Simulation summary

- β-Si3N4 (space group P6_3/m), N-on-Si antisite, charge +2, spin 1/2, about Cs symmetry, nucleus: Si with 4 N at 1.72 to 1.73 Å, 1.72 Å from the atom with the most spin, the lower in isotropic coupling's size of 2 such: PBEsol on HSE06 geometries atomic spin population (Voronoi partitioning) 0.012 electrons
- AlN (space group P6_3mc), wurtzite structure, in shear on (10-10) along [-12-10], other stresses relaxed: DFT-PBEsol (remark: not checked against measurements) shear strain (engineering) at peak stress 21 %
- amorphous SiO2 surface bearing 4.1 OH groups per nm², reaction O-[C5H15N2Si]* + Hf(NMe2)4 → O-Hf(NMe2)3* + [C5H15N2Si]NMe2 (Hf(NMe2)4 = tetrakis(dimethylamido)hafnium) at a full inhibitor layer of tris(dimethylamino)(methyl)silane (bound by SiMe(NMe2)3 + H* → SiC5H15N2* + C2H7N; 1.4 per nm²), 1.45 nm² cell: ωB97M-V//r2SCAN+rVV10 (remark: not checked against measurements; from a constrained structure, not a true saddle; one patch of a glass that a learned potential made; the slab has a lower form; the true top may be higher) apparent barrier (transition state vs. separated reactants) 0.32 eV, activation barrier relative to the adsorbed state 1.36 eV
- bare β-Ga2O3(010), ligand transfer O* + SF4 → O-SF3* + F*, which hands F to a top Ga atom (originally bonded to 3 O), 1.37 nm² cell: r2SCAN+rVV10 (remark: the surface is metastable, as it has a lower form) zero-point vibrational energy correction to the reaction energy, separated reactants to product 0.03 eV
- polar orthorhombic (Pca21) ZrO2 with N on 3.12% of the anion sites and F on 3.12% of the anion sites, stress-free, Zr32O60N2F2 cell, single domain, axis 1 the long one and 3 along the polarization as counted from fluorite: r2SCAN+rVV10 (remark: not checked against measurements) piezoelectric coefficient d33 -1.8 pm/V, piezoelectric coefficient d31 -2.4 pm/V, piezoelectric coefficient d32 -3.0 pm/V, piezoelectric coefficient d15 -2.9 pm/V, piezoelectric coefficient d24 7.8 pm/V, d33,f of a substrate-clamped film along the c axis -3.48 pm/V
- Mo3Si (space group Pm-3n), migration of a lattice Mo atom into a neighboring V_Mo site, 2.44 Å jump with fractional vector 0, 0, 0.5: PBEsol + a wind-force scattering model (remark: the same calculation in r2SCAN missed its lab check; the calculated sign isn't robust; its sign is often wrong in transition metals) electron-wind coefficient K = Z*_wind ρ for current along the jump (negative for a push along the electron flow) 34 μΩ·cm
- zincblende GaAs, missing As atom neighboring a missing Ga atom, charge 0, atom: Ga with 3 As at 2.39 to 2.40 Å, 3.0 Å from the defect: HSE06 ΔSCF on r2SCAN geometries (remark: such values missed their lab check, which had only other elements; one k-point can split like atoms by about 0.3 eV) Ga 2p binding energy shift with respect to the pristine bulk 0.72 eV
- reaction Al(CH2CHCH2)(N(CH3)2)* → Al(N(CH3)2)* + CH2CHCH2* on Al/Rh-terminated RhAl(110): r2SCAN+rVV10//rev-vdW-DF2 (remark: this method puts whole depositions too far uphill) energy of reaction with all species adsorbed separately -0.27 eV
- amorphous In-Ga oxide (In:Ga = 3:1), O atom (bonded to 2 In and 1 Ga; 2.97 Å from the defect) at interstitial H (charge -1; as H on metal; nearest metals In at 1.8 Å, In at 2.0 Å, Ga at 2.8 Å, In at 3.0 Å and Ga at 3.7 Å): HSE06 on r2SCAN geometries (remark: such values missed their lab check; a learned potential made the glass; usually not the lowest form at this charge) ¹⁷O quadrupole coupling constant (C_Q) 5.96 MHz
- fluorinated monoclinic HfO2(-111), with 18.3 F per nm², ligand transfer F* + Zn(CH3)2 → CH3* + ZnF(CH3), which hands CH3 to a top Hf atom (originally bonded to 5 F and 3 O), 1.31 nm² cell: RPBE//r2SCAN+rVV10 (remark: not checked against measurements; the starting site has a lower form; the surface is metastable, as it has a lower form) reactant adsorption energy before reaction (negative means binding) 0.35 eV, reaction energy from the separated reactants to the separated products 1.33 eV, reaction energy before product desorption, relative to the separated reactants -0.43 eV, energy change on desorption of the gaseous product 1.76 eV
- a-In-Zn-O (cation ratio In:Zn = 1:3), In atom (neighbours O at 2.00, 2.07, 2.11, 2.23 and 2.24 Å; nearest metal In at 3.18 Å; 3.2 Å from the defect) at interstitial H (charge 0; as H on metal; nearest metals Zn at 1.7 Å, Zn at 1.8 Å, Zn at 2.8 Å, Zn at 2.9 Å and In at 2.9 Å): DFT-r2SCAN (remark: a learned potential made the glass; the structure isn't a minimum in HSE06; this method's Ga and In couplings were 30 to 70% too small in two measured radicals; the isotropic part lacks core polarization; this form is never the stable one in HSE06) isotropic ¹¹⁵In HFCC -25.8 MHz, ¹¹⁵In hyperfine interaction along the principal axis of weakest coupling -24.9 MHz, middle eigenvalue of the In-115 hyperfine matrix (ordered by magnitude) -25.5 MHz, principal hyperfine parameter A_ii of ¹¹⁵In (largest in magnitude) -27.0 MHz
- Ir(111) bearing 3.9 terrace O per nm², etch step *IrO2 + *O → IrO3(g) (the Ir is an adatom, and takes O from the terrace), 1.02 nm² cell: transition-state theory on RPBE//r2SCAN+rVV10 (remark: not checked against measurements; a higher saddle may lie on the way; its electronic state is in doubt; the products lie above the transition state) log10(k/s⁻¹) for barrier crossing at 25 °C -4.0, log10(k/s⁻¹) for barrier crossing at 250 °C 3.3, log10(k/s⁻¹) for barrier crossing at 600 °C 7.2
- amorphous InGaZnO4 generated with a cooling rate of 270 K/ps, O atom (bonded to 1 Ga and 2 Zn at 1.83 to 2.02 Å), defect-free, quenched sample 7: r2SCAN with semicore states (remark: such values missed their lab check; a learned potential made the glass) ¹⁷O quadrupole coupling constant (C_Q) 4.42 MHz
- gaseous GaCl2(OH), name: dichloro(hydroxo)gallium: r2SCAN-D4//ωB97X-D3(BJ) (remark: not checked against measurements) vertical ionization energy 11.18 eV, IE_ad 10.89 eV, EA_v 0.33 eV, EA_ad 1.62 eV, E(neutral) − E(anion) at the anion's equilibrium geometry 2.92 eV
- 4H-SiC (space group P6_3mc), Ni on the Si site, 4H polytype, charge +1, spin 1/2, on the hexagonal site of Si, about Cs symmetry, nucleus: C with 3 Si at 1.89 to 1.91 Å and 1 Ni at 1.92 Å, 1.92 Å from the atom with the most spin, mean of 2 alike: DD-PBE0 on HSE06 geometries ¹³C isotropic hyperfine parameter a_iso 5.01 MHz, ¹³C anisotropic hyperfine parameter b (A∥ = a + 2b) 6.46 MHz, atomic spin population (Voronoi partitioning) 0.029 electrons
- bare TiN(100), reaction MoCl5 → MoCl4* + Cl* at a full inhibitor layer of butanal (bound by butanal → C4H7O* + ½ H2; 5.6 per nm²), 1.78 nm² cell, gas at 10 Pa: transition-state theory on r2SCAN+rVV10 (remark: not checked against measurements; each molecule is taken to wait as the bound ion; from a constrained structure, not a true saddle; the adsorbed precursor is ionized, so this holds only at about one per cell; the inhibitors move aside, over an unknown barrier; the top may be a constrained point on the way into the layer; with estimated vibrations) log10 of the pre-exponential factor for the reaction from the adsorbed state in s⁻¹ at 400 °C 10.8, lg(k/s⁻¹) for the reaction starting from the adsorbed state, 400 °C 7.5
- luzonite Ga3AlAs4, Zn on the Al site, an ordered alloy: DFT-HSE06 closest zinc–arsenic distance, charge state -1 2.44 Å, off-centre displacement of the Zn atom at charge -1 0.00 Å
- gas-phase dissociation GaH2(OEt) → GaH2 + OEt: PBE0-D3(BJ)//ωB97X-D3(BJ) (remark: not checked against measurements; a structure keeps a stray imaginary mode) dissociation energy at 0 K 3.78 eV
- anatase cell of 8 TiO2 units with 4 In and 4 Ta occupying Ti positions, lowest arrangement found, stress-free: DFT-PBEsol (remark: the same calculation in r2SCAN+rVV10 missed its lab check; these methods wrongly put other TiO2 phases below rutile) energy relative to rutile -2.0 meV per formula unit
- WI5⁺ formation from gas-phase WI6 (e⁻ + WI6 → WI5⁺ + I + 2e⁻): B2GP-PLYP-D3(BJ)//ωB97X-D3(BJ) (remark: not checked against measurements; a ground state's spin is unsure; the neutral has a lower form) thermochemical reaction threshold ΔE(0 K) 8.59 eV
- a-In-Zn-O (cation ratio In:Zn = 1:1), In atom (bonded to 5 O; to 4 O without the defect; 2.88 Å from the defect) at interstitial H (charge -1; as a hydroxyl; nearest metals In at 2.6 Å, Zn at 2.6 Å, In at 2.6 Å, Zn at 2.7 Å and In at 2.9 Å): LAK on r2SCAN geometries (remark: such values missed their lab check, which had only other elements; a learned potential made the glass; it may ionize in a larger cell; metals trap two of the electrons, and in HSE06 such forms are almost never as stable as charge +1) indium-115 quadrupolar coupling C_Q 269 MHz
- Si–C bond cleavage in the SiC or SiCO cluster model Si(OH)3-CH2SiH3 by OH⁻ in aqueous solution, 1 further explicit water, etchant at 1 mol/L, associative path: LC-ωPBE-D3(BJ)/SMD//B3LYP-D4 (remark: this method missed its lab check; with so few waters the separated reactants lie too high, so the etchant seems too reactive) ΔG‡ at 25 °C (maximum rise in G from the reactants or any prior minimum) 98.7 kJ/mol, log₁₀(k_TST/s⁻¹) per bond (25 °C, [etchant] = 1 M) -4.5
- CH2C(O)CHCO adsorbed on Ru(10-11): optB88-vdW//rev-vdW-DF2 (remark: the same calculation in rev-vdW-DF2 missed its lab check) energy of formation from CH4(g), H2O(g) and H2(g) 2.91 eV
- amorphous WO3 surface bearing 4.1 OH groups per square nanometer, a model of the native oxide on W metal, reaction O-H* + HfCpCl3 → O-HfCl3* + CpH (HfCpCl3 = trichloro(cyclopentadienyl)hafnium), 1.46 nm² cell, gas at 10 Pa: transition-state theory on r2SCAN+rVV10 (remark: this method missed its lab check on sticking probabilities; one patch of a glass that a learned potential made; with estimated vibrations) log10 of net reaction events per site per second at 150 °C, disregarding competing reactions 2.1, log10 of net reaction events per site per second at 250 °C, disregarding competing reactions 1.3, log10 of net reaction events per site per second at 350 °C, disregarding competing reactions 0.7, log10 of net reaction events per site per second at 450 °C, disregarding competing reactions 0.3
- 3-hexyne adsorbed on Mo(110), with half a layer of O in threefold hollows (2×1), coverage 0.89 per nm², intact: vdW-DF2 (remark: a bond of the surface opens) min. d(C–Mo), adsorbate C to surface Mo 2.25 Å
- clean W(110), reaction Hf(OiPr)4 → C12H27HfO4* + H* (by C-H scission; Hf(OiPr)4 = tetraisopropoxohafnium) at a full inhibitor layer of butanethiol (bound by BuSH → C4H9* + S* + ½ H2; 2.7 per nm²), less one molecule per cell,, 1.48 nm² cell: r2SCAN+rVV10 (remark: not checked against measurements; a higher saddle may lie on the way; an unconfirmed saddle; the inhibitors move aside, over an unknown barrier) apparent barrier (transition state vs. separated reactants) -0.95 eV, activation barrier relative to the adsorbed state 1.19 eV, TS energy on the inhibited surface relative to that on the uninhibited surface, each at its best site 2.41 eV
- monoclinic β-Ga2O3 (C2/m) with 4.17% of the Ga atoms replaced by W (1.6×10²¹ cm⁻³), periodic array of neutral dopants, site beside 6 O, at the undoped r2SCAN lattice, site symmetry m, no spin-orbit coupling: DFT-r2SCAN (remark: not checked against measurements; dopant states pin the Fermi level, so the carrier count is an estimate) mean energy of the majority-spin W d level in the conduction band (above the valence band edge) 3.42 eV, bottom of the majority-spin W d level in the conduction band (above the valence band edge) 3.31 eV, top of the majority-spin W d level in the conduction band (above the valence band edge) 3.52 eV, filling of the majority-spin W d level in the conduction band 91 %, share on W of the majority-spin W d level in the conduction band 77 %
- gas-phase reaction Ru(acac)3 → Ru(acac)2(CH3) + CH3C(O)CHCO, acac: acetylacetonate: RPBE//PBE0-D3(BJ) (remark: not checked against measurements) enthalpy change for the reaction at 298 K 158.8 kJ/mol
- hydroxylated m-ZrO2(-111) with 4.5 bridging OH/nm², reaction [C2H3O2]* + Hf(NMe2)4 → NMe2* + [C2H3O2]Hf(NMe2)3* (Hf(NMe2)4 = tetrakis(dimethylamido)hafnium) at a full inhibitor layer of acetic acid (bound by AcOH + OH* → C2H3O2* + H2O; 4.5 per nm²), less one molecule per cell,, 1.33 nm² cell: rev-vdW-DF2//r2SCAN+rVV10 (remark: not checked against measurements; in the adsorbed product the ligand only bridges to the surface) reaction energy from the separated reactants to the adsorbed products -0.20 eV
- one Ru atom on free-standing monolayer 1H-MoS2 with O in place of both S atoms of one column: HSE06+rVV10 on r2SCAN+rVV10 geometries (remark: not checked against measurements; assumes that the spin changes freely) barrier to cross the sheet from its landing position 2.40 eV
- interstitial H atom in the vicinity of the a-HfO2/a-Al2O3 interface, 0.8 Å into the amorphous Al2O3 from interface 2, bonded to 1 O at charge +1, bonded to 2 Hf at charge -1: DFT-HSE06 (remark: one site in one model; its depth differs with its charge) total spin magnetisation in charge state +1 0.00 μ_B, length of the shortest bond formed by the H atom, with O, charge state +1 1.012 Å, IAO-based partial atomic charge on H at total charge +1 0.37 e
- substrate-free Hf0.5Zr0.5O2 film 6 cation layers thick, cut parallel to the (010) plane of the monoclinic P21/c crystal, Hf and Zr in alternate planes, with 1 HCl taken up on each face per 27 Å² cell: HSE06 on r2SCAN+rVV10 geometries (remark: not checked against measurements; sensitive to the arrangement of H; the k-mesh can miss a band edge) E_vac − E_CBM(bulk) at the surface with the higher vacuum level 3.76 eV, χ (bulk CBM, lower-E_vac side) 3.71 eV